Simulation summary

formula, symmetry, system, method, remark, result
Hg3BeTeS3, No. 38, -, DFT (PBEsol), -, energy of formation -0.3 eV/atom
CaPb2B6O12, No. 148, "-2.25% biaxial strain parallel to (0001), zero out-of-plane strain", MS-PBEl, -, mean electron mass 2.29 m_e
tantalum titanium selenide TaTi2Se6, No. 12, (001) in-plane biaxial strain of -3.6%, optB88-vdW, -, density of states within about 0.2 eV of the Fermi level 0.442 states/eV per atom
Mg2Ge2P3As, No. 5, -, DFT (r2SCAN), -, transverse speed of sound in a polycrystal 3.186 km/s; elastic Debye temperature 373.8 K
intermetallic Nb3Ru2Mo3, No. 71, -, DFT (PBEsol), -, bulk modulus 248 GPa
Sn2Ca4S3O5, No. 6, (001) in-plane biaxial strain of -0.5%, DFT (PBEsol), -, "energy relative to the unstrained cell 0.489 meV/atom; mean in-plane stress, positive in tension -0.742 GPa"
CBrN, No. 59, -, HSE06+D3, -, mean electron mass 0.67 m_e
CrMn2Co, Fm-3m, -, PET-OMat-S (machine-learned potential), -, volume 12 Å³/atom
Tl2SeCl4Br2, No. 139, (001) in-plane biaxial strain of +1.5%, DFT (LDA), doubtful, hole mass (harmonic mean over directions) 1.314 m_e
Ta2Ti2S6TeSe, Cm, -, DFT (PBEsol), -, energy of formation -1.1 eV/atom
intermetallic AuCuIn2Bi4, No. 156, (0001) in-plane biaxial strain of -0.5%, DFT (r2SCAN), -, volume 27 Å³/atom
CoSn, Pm-3m, on the lattice of CoAl, vdW-DF-cx, -, density of states within about 0.2 eV of the Fermi level 0.711 states/eV per atom; mean Fermi velocity 4.125 10⁵ m/s; shear modulus (Hill average) 122.6 GPa; Young's modulus (Hill average) 339.6 GPa; elastic constant C11 589.4 GPa; elastic constant C12 445.8 GPa